We ran phonons alone in r²SCAN, at 300 K on ScNi2CuBe2 [No. 65] and found that its r2SCAN electron mean free path at 300 K is 9.0 nm. We ran DFT-HSE06 on ZrAl8C7 [No. 166] and found that its formation energy from the elements is -0.28 eV/atom. We ran DFT-HSE06 on K2Ba7(O2)8 [No. 2] and found that its formation energy from the elements is -1.75 eV/atom. We ran DFT-PBEsol on CaHf5TiTaCo7Sb8 [No. 160] and found that its net spin moment is 0.00 μ_B/atom.